V_Si near the interface of SiO2 on the polar faces of 4H-SiC, model 3, 5.8 Å into the 4H-SiC from interface 1, the Si face, (0001), of 4H-SiC against SiO2, at a site bonded to 4 C by HSE (remark: one site in one model; shallow levels aren't counted; the defect moves or rebonds away from this site; includes a wider rearrangement of the stack) => equilibrium charge state for E_F = E_VBM of 4H-SiC 2 e, most stable charge state when E_F lies at the CBM of 4H-SiC -3 e